Calculated properties

crystal; space group; functional; result
InAl4Se7; Pmn21; r2SCAN+rVV10 shifted to the HSE06 gap; "a-axis refractive index at 589 nm 2.80; refractive index at 589 nm for light polarized along b 2.57; index of refraction along c at a wavelength of 589 nm 2.63"
Pu3ScK4O8; R-3m; r2SCAN shifted to the HSE06 gap; "n(E ⊥ c) at 589 nm 2.97; index of refraction along c at a wavelength of 589 nm 1.96"
Be2I3Cl; Cm; r2SCAN+rVV10 shifted to the HSE06 gap; "589 nm refractive index for polarization 42° off the c-axis 1.89; refractive index at 589 nm in a direction 16° from the a axis 1.95; refractive index at 589 nm for light polarized along b 1.97"
HoCe2K3S6; C2/m; r2SCAN+rVV10 shifted to the HSE06 gap; "n(589 nm, E ⊥ ab) 1.99; a-axis refractive index at 589 nm 2.10; refractive index at 589 nm for light polarized along b 2.10"